According to B3LYP-D4/C-PCM, the first intermediate in the aqueous cleavage of the Si-N bond of Si(NHSiH3)3-NH2 (a cluster model of silicon nitride) by water (helped by acetic acid) (3 further explicit waters, etchant at 1 mol/L, associative path; at this point: adduct) has a Si-N distance (bond to the leaving group) of 2.014 Å, a Si-O distance (new bond) of 1.869 Å and an angle between the new bond and the bond to the leaving group of 176 degrees.